Calculated properties

## PtIrGeSi (Pm)
DFT (PBEsol) results
mean distance d_avg of the 10 nearest atoms from the Ir site: 2.656 Å

## monoclinic iridium platinum nickel silicide IrPt₂NiSi₄ (Pm)
DFT (r2SCAN) results
mean distance d_avg of the 10 nearest atoms from the Ir site: 2.606 Å

## CoPtIr2Si4 (Pm)
DFT (PBE) results
mean distance d_avg of the 10 nearest atoms from the Ir site: 2.636 Å

## monoclinic iridium nickel silicide IrNi₃Si₄ (Pm)
DFT (PBE) results
mean distance d_avg of the 10 nearest atoms from the Ir site: 2.567 Å